First-principles data

MACE-MPA-0 (machine-learned potential) gives tantalum disilicide (TaSi$_2$) in Fm-3m a relative energy E$_{rel}$ (reference: Fddd structure) of 954.2 meV/atom.

MACE-MPA-0 (machine-learned potential) gives HfSi2 in P6/mmm a relative energy E$_{rel}$ (reference: Fddd structure) of 314.6 meV/atom.

PBEsol+D3 predicts that rutile SnO2 in P42/mnm (remark: doubtful: it includes the strain energy of another functional's geometry) has a relative energy E$_{rel}$ (reference: Fddd structure) of -633.3 meV/atom.

rSCAN gives titanium disilicide (TiSi$_2$) in I4/mmm (remark: doubtful: it includes the strain energy of another functional's geometry) a relative energy E$_{rel}$ (reference: Fddd structure) of 210.1 meV/atom.